DFT results

[r²SCAN] Zr₂IrGa₃ [P6₃/mmc]: local magnetic moment on Zr = 0.40 μ_B, local magnetic moment on Ir = 0.22 μ_B
[r²SCAN] Ti3Sn [Pm-3n]: local magnetic moment on Ti = 0.84 μ_B, local magnetic moment on Sn = -0.05 μ_B
[r²SCAN] Ti₄FeIr₅ [P4/mmm]: local magnetic moment on Fe = 3.12 μ_B
[r²SCAN] Nb₂Cr₃Mn [R3̄m]: local magnetic moment on Nb = -0.20 μ_B, local magnetic moment on Mn = 2.53 μ_B
[r²SCAN] Ta₄FePt [P4/mcc]: local magnetic moment on Ta = -0.08 μ_B, local magnetic moment on Fe = 1.38 μ_B, local magnetic moment on Pt = -0.03 μ_B
[r²SCAN] Zr₂PdGa₃ [P6₃/mmc]: local magnetic moment on Zr = 0.51 μ_B, local magnetic moment on Pd = 0.06 μ_B
[r2SCAN+U+rVV10] Cs2VBr5Cl [Fmm2]: local magnetic moment on V = 1.02 μ_B
[r²SCAN] CaY2 [I4/mmm]: local magnetic moment on Ca = -0.05 μ_B, local magnetic moment on Y = 0.23 μ_B
[r²SCAN] MnZn₁₅ [P6̄m2]: local magnetic moment on Mn = 3.57 μ_B
[r²SCAN] Sc₂Ni₂Rh₄P [I4/mmm]: local magnetic moment on Ni = 0.18 μ_B, local magnetic moment on Rh = 0.06 μ_B
[r2SCAN+U] SrLa₃Mn₃CrO₁₂ [R3]: local magnetic moment on Cr = -2.34 μ_B
[r²SCAN] Cs₃Rb₂PuF₉ [P3̄m1]: local magnetic moment on Pu = 3.50 μ_B
[r²SCAN] MnNiRhGe [I4̄m2]: local magnetic moment on Mn = 3.71 μ_B, local magnetic moment on Ni = 0.44 μ_B, local magnetic moment on Rh = 0.25 μ_B, local magnetic moment on Ge = -0.05 μ_B
[r²SCAN] LaCoRhAs2 [P4/nmm]: local magnetic moment on Co = 1.19 μ_B
[r²SCAN] La₂Sc₂Ge₂H [I4/mmm]: local magnetic moment on La = 0.21 μ_B, local magnetic moment on Sc = 0.30 μ_B, local magnetic moment on Ge = -0.06 μ_B
[r²SCAN] La₄RuGe [C2/c]: local magnetic moment on Ru = 0.04 μ_B